Computed values

Formula & Space group & System & Method & Result \\
\hline
rhombohedral Cu₅Al₉TiS₂₀ & No. 166 & wavelength: 555, thickness: 200 & r2SCAN meta-GGA & b* value -4; metric chroma (C*) 5; solar absorption efficiency of a flat surface 71 %; daylight transmittance at a film thickness of 200 nm 10 %; hyperbolic bandwidth 0.00 eV; difference in reflectivity between polarization directions at a wavelength of 555 nm 3 points \\
monoclinic Ba₆NiIn₂ & No. 14 & wavelength: 633, thickness: 10 & r2SCAN meta-GGA & b* value 8; metric chroma (C*) 9; solar absorption efficiency of a flat surface 49 %; daylight transmittance at a film thickness of 10 nm 40 %; hyperbolic bandwidth 0.00 eV; difference in reflectivity between polarization directions at a wavelength of 633 nm 10 points \\
B2 LuCu & - & wavelength: 555, thickness: 10 & DFT (PBEsol) & b* value 5; metric chroma (C*) 12; solar absorption efficiency of a flat surface 36 %; daylight transmittance at a film thickness of 10 nm 48 %; hyperbolic bandwidth 0.00 eV; difference in reflectivity between polarization directions at a wavelength of 555 nm 0 points \\
tetragonal LiYSnBi & No. 129 & wavelength: 1550, thickness: 10 & r2SCAN meta-GGA & b* value -3; metric chroma (C*) 3; solar absorption efficiency of a flat surface 49 %; daylight transmittance at a film thickness of 10 nm 37 %; hyperbolic bandwidth 0.00 eV; difference in reflectivity between polarization directions at a wavelength of 1550 nm 33 points \\
Ba4Ga2Bi3P3 & Ama2 & wavelength: 555, thickness: 200 & r2SCAN meta-GGA & b* value -6; metric chroma (C*) 6; solar absorption efficiency of a flat surface 61 %; daylight transmittance at a film thickness of 200 nm 1 %; hyperbolic bandwidth 0.94 eV; difference in reflectivity between polarization directions at a wavelength of 555 nm 8 points \\
Na6Zn5Mo11N22 & P3m1 & wavelength: 633, thickness: 10 & DFT (PBEsol) & b* value -5; metric chroma (C*) 5; solar absorption efficiency of a flat surface 66 %; daylight transmittance at a film thickness of 10 nm 44 %; hyperbolic bandwidth 0.51 eV; difference in reflectivity between polarization directions at a wavelength of 633 nm 11 points \\
orthorhombic Li₄Bi₂O & No. 65 & wavelength: 633, thickness: 10 & r2SCAN meta-GGA & b* value 1; metric chroma (C*) 7; solar absorption efficiency of a flat surface 19 %; daylight transmittance at a film thickness of 10 nm 72 %; hyperbolic bandwidth 1.25 eV; difference in reflectivity between polarization directions at a wavelength of 633 nm 40 points \\
orthorhombic WReB₄ & No. 51 & wavelength: 633, thickness: 10 & r2SCAN meta-GGA & b* value 2; metric chroma (C*) 2; solar absorption efficiency of a flat surface 50 %; daylight transmittance at a film thickness of 10 nm 27 %; hyperbolic bandwidth 0.00 eV; difference in reflectivity between polarization directions at a wavelength of 633 nm 20 points \\